Computed values

Q: What does DFT (PBE) give for the SiTi(100) surface (Cmmm) (thickness t = 9.1 Å)?
A: The average nearest-neighbour interatomic distance is 2.631 Å, the film thickness (nucleus to nucleus) is 7.360 Å and the shortest interatomic contact is 2.605 Å.

Task: estimate the DFT (PBEsol) result for the CoFe(001) surface (Imma) (thickness t = 15.9 Å).
Answer: magnetic moment 2.2 μB per atom

Q: What does SevenNet-l3i5 (machine-learned potential) give for InO₆Sc₃ (R3)?
A: The heat of formation is -3.0 eV atom⁻¹.

Q: What does DFT-LDA give for a neutral Si interstitial in Pd2Si (I4/mmm) (under +1.5% of biaxial strain in the (001) plane, 24-atom cell)?
A: The average DOS within approximately ±0.4 eV of the Fermi level is 0.469 states/eV per atom.

Task: estimate the DFT (PBEsol) result for AlAs₂GaIn₂Sb₂ (Cm).
Answer: V/N 28 Å3/atom

Q: What does WC give for SrCa (P4/mmm) (remark: doubtful: it includes the strain energy of another functional's geometry)?
A: The alloy formation energy referenced to the Fm-3m phases of calcium and strontium is 15.64 meV atom⁻¹.

Q: What does DFT-LDA give for a neutral Zr vacancy in HfSe₄Zr (P-3m1) (relative to the pure elements, supercell of 36 atoms) (remark: doubtful: it includes the strain energy of another functional's geometry)?
A: The E_f is 7.5 eV.

Q: What does DFT (PBEsol) give for a neutral Si vacancy (next to 4 Si, 6 Ti and 2 V) in Si₈Ti₅V₃ (Cmmm) (relative to the pure elements, supercell of 32 atoms)?
A: The E_f is 2.2 eV.

Task: estimate the DFT-LDA result for HgY₂Zn (Fm-3m) (remark: doubtful: it includes the strain energy of another functional's geometry).
Answer: ΔH_mix relative to YZn (Pm-3m) and YHg (Pm-3m) 6.942 meV atom⁻¹

Task: estimate the DFT-LDA result for the Mg₃Ru₂(001) surface (P4₁32) (thickness t = 3.5 Å).
Answer: vacuum work function 3.6 eV

Task: estimate the DFT (PBE) result for a neutral interstitial N atom in Si₄Ti₃W (Pmm2) (biaxial ε∥ = -0.5% in (001) ∥ {10-10}_hex of the parent lattice, cell size 32 atoms).
Answer: average DOS within approximately ±0.4 eV of the Fermi level 0.560 states/eV per atom

Q: What does DFT (PBE) give for Ge substituting for Al in a sheet of AlCl₃ (25% Ge doping)?
A: The conduction band minimum below the vacuum level is 6.1 eV.

Q: What does DFT (PBEsol) give for the fluorite-type Al₂Cu(110) surface (thickness t = 8.1 Å)?
A: The vacuum work function is 4.7 eV.

Task: estimate the PBE0@PBE result for As substituting for Se (5-fold site) in K₂Se₃ (Cc) (on 1 of 18 sublattice sites).
Answer: calculated widest DOS gap near the Fermi level EF 1.516 eV, calculated ε(lowest unoccupied) − ε(highest occupied) 1.516 eV, net spin magnetic moment per cell 1 Bohr magnetons and largest local magnetic moment (spin contribution) 0.189 Bohr magnetons

Q: What does HSEsol give for the Br₂CuLi(100) surface (Pmn2₁) (thickness t = 6.0 Å)?
A: The calculated lowest direct band-gap energy E_dir is 3.926 eV.

Q: What does DFT (PBE) give for N substituting for O (next to 3 Mg and 1 Zn) in MgZnO2 (P3m1) (under +0.8% of biaxial strain in the (0001) plane, 8.33% N)?
A: The unit-cell edge length a is 3.326 Å, the length of lattice vector c is 5.216 Å, the mean dopant–neighbour distance over the 4 closest atoms is 2.034 Å and the change in cell volume per atom is 1.011 %.